Simulation summary

r²SCAN+rVV10 run on rhombohedral Ba₃ZnO₄(112̄0) slab (R3̄c) finished: surface energy = 0.9 J/m^2
r²SCAN+rVV10 run on Te2O5 (P21) finished: bulk elastic modulus = 56 GPa
perturbation theory (r²SCAN) run on Hg2GeSiP4 (I-4) finished: high-frequency dielectric constant used as input to AMSET = 13.1
r2SCAN run on orthorhombic Sr₃Sn₂O₇ (Cmcm) finished: r2SCAN high-frequency relative permittivity = 3.76
r2SCAN run on tetragonal zirconium silicon sulfide (ZrSiS) (P4/nmm), spin polarization neglected finished: E_form = -1.4 eV atom⁻¹
r2SCAN run on tetragonal MgPt₈ (I4/mmm) finished: volumetric mass density = 19.23 g cm⁻³, energy above the lowest-energy combination of other phases = 16 meV/atom, cohesive energy (E_coh) = 5.53 eV atom⁻¹, total density of states (TDOS) at EF = 0.91 per eV per atom
HSE06 run on cubic Ca₃SbCl₃ (Pm3̄m) finished: magnetic moment per atom = 0.0 Bohr magnetons per atom
PBEsol run on Co5Cu (Amm2) finished: average phonon-limited current spin polarization = 93 %, phonon-limited current spin polarization P, maximized over direction = 96 %, magnitude of the mean phonon-limited current spin polarization = 93 %, ρph(300 K) along the most conductive axis = 2.64 μΩ-cm